Crystal	Space group	Case	Functional	Remark	WF [eV]
AlCo2Si (110) surface	No. 123	15.2 Å film	GGA-PBEsol	-	5.0
MoWGe2Si2 (110) surface	No. 123	9.2 Å film	r²SCAN+SOC	-	4.3
AlZn4Pd5 (110) surface	No. 123	8.8 Å film	HSE	-	4.7
SnTi4N2O (11-20) surface	No. 187	6.1 Å film	r²SCAN	-	3.6
SrAu2AgZn2	P-3m1	(11-20) surface, 4.5 Å film	GGA-PBEsol	doubtful	3.9
Mg8Ga	I4/mmm	(001) surface, 4.4 Å film	WC	-	2.9
Y2Pt2In	P4/mbm	(100) surface, 15.4 Å film	r²SCAN+SOC	-	3.2
MoTiZr2Se8	No. 12	ultrathin sheet, 1 layer	HSE	doubtful	5.4
Ni8Sb (110) surface	No. 139	10.6 Å film	r²SCAN	doubtful	4.8
Mo3V2Nb4 (10-10) surface	No. 164	7.8 Å film	GGA-PBEsol	-	3.9
Mn6Ge2P (10-10) surface	No. 189	21.9 Å film	LDA	doubtful: the result may owe much to the strain of another method's geometry	4.3
Pt2Ta	-	film, in (001) orientation,, about 8 Å thick ({11-20} on the underlying hexagonal axes)	GGA-PBEsol	-	4.3
GaIn3Mg4 (110) surface	No. 123	6.8 Å film	LDA	-	4.2
Ti3CN2 (001) surface	No. 63	8.5 Å film	LDA	-	3.6
Al2Pd4YCa (11-20) surface	No. 187	6.5 Å film	HSE12s	-	3.7
MoV	-	film, in (001) orientation,, about 12 Å thick ({100} on the underlying cubic axes), with Cr for the outermost Mo	GGA-PBEsol	doubtful	3.8